DFT results

PBEsol on r2SCAN+rVV10 geometries predicts that a free-standing (001) film of 6 cation layers cut from polar orthorhombic (Pca21) HfO2 (polar axis c, at +3% biaxial strain, with 1 × (OH⁻ added on the positive face and H⁺ added on the negative face) per 28 Å² cell) (remark: not checked against measurements; rough, as the bare film leaves this phase) has an energy change from the bare film (per pair of charges put on the faces, taking up H2O, negative if favorable) of -0.405 eV.

PBEsol on r2SCAN+rVV10 geometries predicts that a vacuum-separated ZrO₂ (100) slab containing 8 cation planes and constructed from the tetragonal structure (space group P42/nmc) (indexed with a = 3.6 Å, b = 3.6 Å, c = 5.2 Å, 3 × (O → NH) per 37 Å² on each surface) (remark: not checked against measurements; it may have no barrier to the lower form; rough, as the bare film leaves this phase; only metastable) has an energy change from the bare film (per O replaced by NH, taking up NH3 and giving off H2O, negative if favorable) of 1.074 eV.

one-shot HSE06 on r2SCAN+rVV10 orbitals and geometries predicts that a slab model of the orthorhombic Pca21 Hf₀.₅Zr₀.₅O₂ (011) surface (free-standing, 8 cation layers) (3 H₂O adsorbed for every 37 Å² of each face, alternately stacked Hf and Zr planes, polar direction parallel to c) (remark: the same calculation in r2SCAN+rVV10 missed its lab check; includes the effect of the field from its faces' net charge; rough, as the bare film leaves this phase) has an energy change from the bare film (per H2O taken up, negative if favorable) of -0.919 eV.